Simulation summary

hexagonal Ge2Sb2Te5 by r²SCAN + spin-orbit coupling (remark: The undoped crystal's own electrons and holes change the coefficient by 10 μV/K or more up to 10¹⁸ per cm³ at 300 K, up to 10¹⁹ at 600 K and up to 10²⁰ at 900 K, and the second set's often at heavier doping and lower temperature too. Those values hang on the gap, and on giving electrons and holes the same relaxation time. r2SCAN usually makes a gap too narrow. HSE06 gives these bands a gap of 0.25 eV) => undoped conductivity over relaxation time (a, 900 K) 5.4 ×10¹⁸ per Ω m s, undoped conductivity over relaxation time (c, 600 K) 0.33 ×10¹⁸ per Ω m s, undoped conductivity over relaxation time (c, 900 K) 1.8 ×10¹⁸ per Ω m s